{"formula": "skutterudite CoAs3", "sg": "Im-3", "case": "+1.5% shear strain between [001] and [110]", "xc": "r2SCAN", "mean nearest-neighbor separation [Å]": 2.324, "shortest As–neighbor distance in the first coordination shell [Å]": 2.320, "largest As–ligand distance in the first coordination shell [Å]": 2.597}